First-principles data

orthorhombic LiRb2Sb (space group Cmcm) / rMGGAC / photon energy at which the absorption coefficient reaches 10 μm⁻¹: 2.435 eV / reflectivity R(λ = 589 nm): 24.40 % / refractive index at a wavelength of 589 nm: 2.945 / 589 nm extinction coefficient: 0.138 / refractive index at a wavelength of 193 nm: 1.280 / 193 nm extinction coefficient: 0.918